Q: What does HSE06 ΔSCF on r²SCAN+rVV10 geometries give for a surface Ge atom (bonded to 3 Ge, and to Cl of the adsorbate; 0.5 Å below the adsorbate-free surface's top heavy atom; one of 2 alike) beside reacted Cl2 (split into 2 × Cl (on Ge)) on bare Ge(100) p(2×2) surface with tilted dimers (surface concentration Γ = 0.78 nm⁻²) (remark: a 3p hole stands in for the 3d one; other products may be lower)?
A: The Ge 3d5/2 binding energy (referenced to the vacuum level of the adsorbate-free surface, calibrated to one measured line) is 34.29 eV and the ΔBE(Ge 3d5/2) vs. the substrate peak is 0.47 eV.

Q: What does r²SCAN ΔSCF on r²SCAN+rVV10 geometries give for a surface Ge atom (bonded to 3 Si, and to Si of the adsorbate; 0.4 Å below the adsorbate-free surface's top heavy atom) beside reacted SiMe2(NMe2)2 (split into C4H12NSi (on Ge and Si) and C2H6N (on Si)) on bare Si0.5Ge0.5(100), with buckled dimers (p(2×2)) (coverage 0.82 per nm²) (remark: its lab check passed, but had no case like this; one random arrangement of the alloy; a 3p hole stands in for the 3d one; other products may be lower)?
A: The Ge 3d5/2 binding energy (referenced to the vacuum level of the adsorbate-free surface, calibrated to one measured line) is 34.04 eV, the ΔBE(Ge 3d5/2) vs. the substrate peak is 0.12 eV, the initial-state contribution to the Ge 3d5/2 core-level shift relative to the substrate peak is 0.04 eV and the Ge 3d5/2 XPS shift due to final-state effects, measured from the substrate's own peak is 0.08 eV.

Q: What does HSE06 ΔSCF on r²SCAN+rVV10 geometries give for a Ge atom (bonded to 2 O and N) of gaseous bis(1-dimethylamino-2-methyl-2-propoxo)germanium (Ge(dmamp)2) (isolated-molecule calculation) (remark: a 3p hole stands in for the 3d one)?
A: The Ge 3d5/2 core ionization energy (vacuum-level reference, calibrated using one measured peak) is 34.88 eV and the Ge 3d5/2 binding energy shift relative to Ge bonded to 4 H in gas-phase GeH$_{4}$ is -1.97 eV.

Task: estimate the PBEsol ΔSCF on r²SCAN+rVV10 geometries result for a Ge atom (in Cl2Ge; bonded to 2 Cl, and to Ni of the surface) of reacted GeCl4 (split into Cl3Ge (on Ni and Si) and Cl (on Si)) on bare NiSi (010) substrate (Pnma axes, b < a, c) (surface concentration Γ = 0.89 nm⁻²) (remark: its lab check passed, but had no case like this; the thin slab distorts; the surface is metastable, as it has a lower form; a 3p hole stands in for the 3d one; other products may be lower).
Answer: Ge 3d5/2 binding energy (referenced to the Fermi level, calibrated to one measured line) 30.42 eV

Task: estimate the HSE06 ΔSCF on r²SCAN+rVV10 geometries result for a Ge atom (bonded to 4 F) of gaseous germanium tetrafluoride (GeF4) (isolated-molecule calculation) (remark: a 3p hole stands in for the 3d one).
Answer: Ge 3d5/2 core ionization energy (vacuum-level reference, calibrated using one measured peak) 41.25 eV and Ge 3d5/2 binding energy shift relative to Ge bonded to 4 H in gas-phase GeH$_{4}$ 4.40 eV

Q: What does PBEsol ΔSCF on r²SCAN+rVV10 geometries give for a Ge atom (bonded to 4 I) of gaseous germanium tetraiodide (GeI4) (isolated-molecule calculation) (remark: a 3p hole stands in for the 3d one)?
A: The Ge 3d5/2 core ionization energy (vacuum-level reference, calibrated using one measured peak) is 37.94 eV and the Ge 3d5/2 binding energy shift relative to Ge bonded to 4 H in gas-phase GeH$_{4}$ is 1.09 eV.

Q: What does PBEsol ΔSCF on r²SCAN+rVV10 geometries give for a Ge atom (bonded to 3 Cu of the surface) of reacted GeCl2 (split into Ge (on Cu) and 2 × Cl (on Cu)) on clean (111) surface of copper (surface concentration Γ = 1.14 nm⁻²) (remark: its lab check passed, but had no case like this; a 3p hole stands in for the 3d one; other products may be lower)?
A: The Ge 3d5/2 binding energy (referenced to the Fermi level, calibrated to one measured line) is 28.54 eV.

Task: estimate the PBEsol ΔSCF on r²SCAN+rVV10 geometries result for a Ge atom (bonded to 4 Br) of gaseous germanium tetrabromide (GeBr4) (isolated-molecule calculation) (remark: a 3p hole stands in for the 3d one).
Answer: Ge 3d5/2 core ionization energy (vacuum-level reference, calibrated using one measured peak) 38.69 eV and Ge 3d5/2 binding energy shift relative to Ge bonded to 4 H in gas-phase GeH$_{4}$ 1.84 eV